Calculated properties

Compound  Case  Theory  Remark  Solute segregation energy from its most stable site in bulk Mo to the most favourable segregation site (negative for exothermic segregation) [eV]
O at the Σ11(332)[1-10] STGB in bcc Mo  GB solute coverage = 1.07 atoms nm⁻²  RPBE  the same calculation in r2SCAN missed its lab check  -2.38